According to r²SCAN, for the best-conducting or the mean polarisation, NbN in Fm-3m (remark: above a zero of ε1 at 3.73 eV that is too damped to count) has an energy of the lowest-lying plasmon mode for the most conducting or the mean polarization of 16.24 eV.
According to HSE, strontium zinc oxysulfide in #63 has a formation energy per atom of -1.89 eV/atom.
At the r²SCAN+rVV10 level, BiIn4P3 in #38 shows a formation energy per atom of -0.20 eV/atom.
At the r²SCAN+rVV10 level, Mn5C2 in C2/c shows an ωp,mid/ωp,max (principal values) of 0.90, a solar-weighted absorptance of a planar surface of 44 %, a visible light transmission (VLT) at 10 nm film thickness of 22 %, a plasmonic quality factor −ε1/ε2 at 1550 nm of 0.00, a reflectance (1550 nm) of 63 % and an absolute reflectance anisotropy between polarizations at 1550 nm of 2 points.
At the r²SCAN level, the (1-12) face of BiCaO6SrY in #2 shows a specific surface energy of 1.18 J/m2.
At the r²SCAN+U level, Fe7O15Ti3 in #2 shows a B0 of 194 GPa.
According to r²SCAN, Sr2Zn6Si3 in P-62m has a magnetization M of 0.00 Bohr magnetons per atom.
According to r²SCAN+rVV10, Ag3Nb7O19 in #176 has a magnetization M of 0.00 Bohr magnetons per atom.
According to r²SCAN, AlGaMgTe4 in #82 has a modulus of elasticity in shear of 17 GPa and a Young's modulus (Y) of 43 GPa.
According to HSE, O14SrTa8 in #55 has a calculated minimum direct band gap of 1.11 eV.
At the Boltzmann equation in the hybrid HSE06, with I's mass set to 19 level, CuIIn2Se3 in #8 (temperature: 300, mass of: I, mass: 19.0) shows a relative coherence contribution to the lattice thermal conductivity at room temperature (BTE, HSE06, mass of one element modified) of 2.50 %, a 4ph share of the total scattering rate of heat-carrying phonons at room temperature (HSE06 phonon BTE, mass substitution on one element) of 14.7 %, a median mean free path for heat conduction at room temperature from the phonon Boltzmann equation with HSE06 and a modified mass for one element of 62.5 nm, a HSE06 phonon BTE thermal conductivity in the a direction at room temperature with a modified mass for one atomic species of 2.64 W/(m·K), a κL along b at room temperature (BTE, HSE06, one element's mass modified) of 4.77 W/(m·K) and a κph parallel to c at room temperature from the Peierls–Boltzmann equation at the HSE06 level, with one element assigned a different mass of 2.41 W/(m·K).
At the r²SCAN level, barium indate in #46 shows a density of 6.33 g/cm^3, a decomposition energy ΔEd (compound minus competing phases) of 1 meV atom⁻¹ and a cohesion energy of 4.88 eV/atom.
At the r²SCAN level, the (111) face of CrB-type vanadium monoboride shows a work function of 4.65 eV.
When SrRuO3 (Pnma) is measured, the saturation moment per atom is 0.28 μB (orthorhombic perovskite). According to r²SCAN, orthorhombic perovskite SRO has a magnetization M of 0.40 Bohr magnetons per atom.
At the r²SCAN+rVV10 level, the (310) face of Ba4KO5 in #87 shows a specific surface energy of 0.47 J/m2.
According to r²SCAN, the (21-31) face of B2GdRu3 in #191 has a specific surface energy of 2.32 J/m2.